First-principles data

| Crystal | Space group | Functional | Remark | Directionally averaged hole effective mass (harmonic mean) [m₀] |
|---|---|---|---|---|
| wurtzite AlN | - | DFT (LDA) | - | 0.703 |
| CdZn3O4 | P-4m2 | DFT (PBE) | doubtful: the gap is so narrow that the bands may be inverted | 0.172 |
| ScGe$_2$SbTe$_5$ | P3m1 | PBE+rVV10L | - | 0.177 |
| KLaTi$_2$O$_6$ | Fm$\bar{3}$m | MS2 | doubtful | 1.221 |